Calculated properties

monoclinic Sc₂AlNbO₇ (scandium aluminum niobium oxide) (space group C2/m, #12), C2/m order with 100% unlike pairs / HSE06 / median optical transition energy: 9.777 eV